First-principles data

[LAK with a full core hole on r²SCAN geometries] amorphous phase of InGaZnO4 (270 K/ps quench), O atom (neighbours Ga at 1.83 Å (which has 4 O), In at 2.10 Å (5 O), In at 2.30 Å (5 O)), defect-free, melt-quenched sample 3, broadened by 1 eV, energy scale aligned to the experimental peak of ZnO (remark: such values missed their lab check; a learned potential made the glass): O K-edge absorption onset at a cross section of 0.25 Mb = 531.35 eV, centroid energy of the O K-edge absorption spectrum between 528 and 548 eV = 538.19 eV, O K-edge NEXAFS peak position (1st of 3) = 533.0 eV, position of the 2nd of 3 oxygen K-edge absorption peaks = 535.5 eV, energy of the 3rd of 3 peaks in the O K-edge XAS spectrum = 539.2 eV